DFT results

Formula & Symmetry & Case & Method & Remark & Result \\
\hline
Sc2Pd2Sn & P4/mbm, tetragonal & - & PET-OMAD-S (machine-learned potential) & - & softest optical mode frequency at q = 0 (negative if unstable) 73.48 cm^-1 \\
ZrCoPt2 & I4/mmm, tetragonal & (100) facet, d_slab = 5.8 Å & PBEsol & - & surface formation energy 2.6 J/m2 \\
VNi & P4/nmm, tetragonal & - & BLYP & - & N(E) within ~0.4 eV of EF 0.973 states/eV per atom \\
Sr3Rh2Cu & R-3c, rhombohedral & neutral interstitial Cu, 24-atom host supercell, chemical potentials taken from the elemental phases & GAM & doubtful: it includes the strain energy of another functional's geometry & defect formation energy 0.3 eV \\
B2 MnPd & Pm-3m & Li substituting for Pd, 1 in 16 & PBEsol & - & lattice constant a 3.049 angstrom; average distance from the impurity site to the 8 nearest atoms 2.636 angstrom; change in average atomic volume -0.136 % \\
Cs2K2HgAs2 & R-3m, rhombohedral & neutral K vacancy, 28-atom host supercell, chemical potentials taken from the elemental phases & BLYP & doubtful: it includes the strain energy of another functional's geometry & defect formation energy 1.6 eV \\
Rh4Co & R-3m, rhombohedral & (11-20) facet, d_slab = 4.0 Å & r2SCAN & - & computed band gap 0.0 eV \\
Mg5Pd4In4 & I4/m & - & r2SCAN & - & formation energy -0.5 eV atom⁻¹ \\